Computed values

Crystal & Space group & Case & Functional & Remark & Thermodynamic transition level ε(+2/0) relative to the valence band maximum at a hydrostatic volumetric strain of -1.5% [eV] & Thermodynamic transition level ε(+2/0) relative to the valence band maximum at a hydrostatic volumetric strain of +1.5% [eV] & (+2/0) charge transition level above the VBM at -2% biaxial strain in the (001) plane [eV] & (+2/0) charge transition level above the VBM at +2% biaxial strain in the (001) plane [eV] & Defect level E(+2/0) − E$_v$ in the most stable orientation, uniaxially stressed along [100] to -1% strain [eV] & Defect level E(+2/0) − E$_v$ in the most stable orientation, uniaxially stressed along [100] to +1% strain [eV] \\
\hline
zirconium silicate & I4$_1$/amd & H$_\text{i}$-P$_\text{Si}$ complex, in its lowest form at each charge & HSE06 & the pair may not be bound; not checked against measurements & 4.282 & 4.308 & 4.224 & 4.349 & 4.290 & 4.323 \\